When gaseous SiMe2(NMe2) (name: (dimethylamido)dimethylsilicon) is calculated with ωB97M-V//ωB97X-D3(BJ), the rms radius of the hole orbital for vertical ionization is 1.9 Å. We ran ωB97M-V//ωB97X-D3(BJ) on gaseous SiHFI (name: fluoroiodosilyl radical) and found that its rms radius of the hole orbital for vertical ionization is 1.9 Å. We ran ωB97M-V//ωB97X-D3(BJ) on gaseous Pt(CO)2(CNMe) (name: dicarbonyl(methyl isocyanide)platinum) and found that its rms radius of the hole orbital for vertical ionization is 1.8 Å. When gaseous SiClBrI (name: bromochloroiodosilyl radical) is calculated with ωB97M-V//ωB97X-D3(BJ), the rms radius of the hole orbital for vertical ionization is 2.1 Å.